Computed values

Boltzmann transport at a constant relaxation time (r2SCAN's bands fitted to HSE06's, with spin-orbit coupling) gives wurtzite-derived Zn3MoN4 (temperature: 900, bands: hse06, doping: 19) a p-type Seebeck coefficient S (10¹⁹ cm⁻³, 900 K, CRTA) of 533 μV K⁻¹, a hole conductivity effective mass at 900 K and a carrier concentration of 10¹⁹ cm⁻³ of 2.34 m₀, a Fermi surface complexity factor at a hole concentration of 10¹⁹ cm⁻³ and 900 K of 0.8, a p-type PF_max (900 K, τ = 10 fs) of 27.8 μW/(cm K²), a doping-optimized p-type power factor along the most favorable axis at 900 K for a 10 fs scattering time of 33.8 μW/(cm K²) and a best-to-worst-axis S²σ ratio at 900 K, at the hole concentration that maximizes the best-axis S²σ of 1.7.

r2SCAN+U predicts that monoclinic Cu2CoSiO5 [C2/c, #15] has a cell volume per atom of 10.6 Å^3/atom.

r2SCAN+U predicts that hexagonal lithium nickel borate [P-6, #174] has a theoretical energy band gap of 3.21 eV.

DFT-r2SCAN predicts that orthorhombic Ag4Bi2O5 [Pnna, #52] has a Debye-averaged speed of sound of 1.62 km/s, a maximum speed of sound in any direction of 3.54 km/s, a minimum acoustic velocity v_min over all propagation directions of 1.17 km/s, a polycrystalline acoustic impedance of 23.7 MRayl and a minimum lattice thermal conductivity at room temperature (Cahill model) of 0.48 W m⁻¹ K⁻¹.

AMSET without the carriers' screening of phonons (r2SCAN's bands fitted to HSE06's, with spin-orbit coupling) gives InGa7As8 [F-43m] a μ_h (AMSET, 600 K) of 102 cm² V⁻¹ s⁻¹, a peak thermoelectric power factor (PF) for holes calculated with AMSET at 600 K of 39.0 μW/(cm K²), a thermoelectric power from AMSET for 10¹⁹ holes/cm³ at 600 K of 364 μV K⁻¹, a maximum p-type thermoelectric figure of merit at 600 K (assumed κ_L) of 1.00, an AMSET hole mobility along the second-best axis at 600 K of 102 cm² V⁻¹ s⁻¹ and a hole POP scattering rate at 600 K (undoped crystal) of 31.4 per ps.

r2SCAN+rVV10 gives monoclinic dysprosium trichloride [C2/m, #12] a bulk modulus B_0 of 13 GPa.

DFT-r2SCAN predicts that cubic Ti4Ta3Ni [Im-3m, #229] has a spin polarization of the current (negative for minority spin) of 0.00 %, a smallest principal value of the plasma frequency tensor of 5.21 eV, a maximum directional plasma frequency ω_p,max of 5.21 eV, a ρλ figure of merit of 7.1 10⁻¹⁶ Ω m², a resistivity × electron MFP, best axis of 7.1 10⁻¹⁶ Ω m² and a resistivity scaling figure of merit ρ_0 × λ (worst axis) of 7.1 10⁻¹⁶ Ω m².

DFT-r2SCAN gives tetragonal Zr2Pd3Cd [P4mm, #99] a magnetic moment of 0.00 μ_B/atom.